Computed values

We ran r2SCAN on a neutral P vacancy (next to 1 Al and 3 B) in InAlB2P4 (space group R3m) (32-atom cell) and found that its average outward relaxation of the first-neighbor shell around the defect is 0.585 Å and its largest host-atom relaxation distance is 0.933 Å.
We ran PBEsol on neutral antisite Nb on the Ta sublattice (Nb_Ta) (site 1 of 2) in Ta2NbWC4 (space group P3m1, No. 156) (32-atom host supercell) and found that its average outward relaxation of the first-neighbor shell around the defect is 0.009 Å and its largest host-atom relaxation distance is 0.009 Å.